{"compound": "KAg2IrBr8", "space_group": "P-1, No. 2", "method": "r2SCAN+rVV10", "DOS at the Fermi level [per eV per atom]": 0.45}
{"compound": "Cu2ZrTe3", "space_group": "C2/m", "method": "r2SCAN+rVV10", "5p orbital population per Te atom (occupied states)": 4.5, "occupied Te 5p band center relative to the Fermi level [eV]": -3.36}
{"compound": "HfAt2O7", "space_group": "Cmcm, No. 63", "method": "r²SCAN", "energy spacing of the two uppermost valence bands [eV]": 0.00}
{"compound": "Sc3Ni8Au", "space_group": "R3m, No. 160", "method": "r²SCAN", "unscreened plasma frequency [eV]": 3.07, "vF,rms [×10⁵ m/s]": 2.63, "interconnect figure of merit ρλ [×10⁻¹⁶ Ω m²]": 14.6, "smallest principal plasma frequency [eV]": 3.01, "largest intraband plasma frequency [eV]": 3.09, "ρλ product along the best axis [×10⁻¹⁶ Ω m²]": 14.3}